With transition-state theory on optB88-vdW//r2SCAN+rVV10 (no better than guessing on published processes), we obtain for the initial uptake of MoO2Cl2 after the inhibitor acetylacetone (enol) (100 Pa; a layer with a one-molecule gap in each cell wherever it stays) on bare Mo(110) vs. a-HfO2 (6.7 OH/nm²) (partial pressure of the precursor: 10 Pa) (remark: r2SCAN+rVV10 missed its lab check on sticking probabilities; first steps on ideal surfaces, not a film's selectivity; one patch of a glass that a learned potential made; this approach missed its lab check on selectivity; uptake on HfO2 is rough; uptake on Mo(110) may be too high) a lg of the substrate-to-substrate uptake rate ratio, Mo(110) divided by HfO2, T = 250 °C of 0.0.